r²SCAN predicts that La2AgIn7 (space group P4mm) has a reflectance (450 nm) of 62 %, a reflectance (550 nm) of 63 %, a reflectance (633 nm) of 62 % and a reflectance (650 nm) of 62 %.
r²SCAN+rVV10 gives Ta₃RuS₈ (space group Imm2, orthorhombic) a plasma frequency of 1.18 eV, a rms Fermi velocity of 1.78 ×10⁵ m/s, a resistivity times mean free path of 73.3 ×10⁻¹⁶ Ω m², a lowest plasma frequency of 0.18 eV, a highest plasma frequency of 1.85 eV and a resistivity times mean free path along best axis of 30.9 ×10⁻¹⁶ Ω m².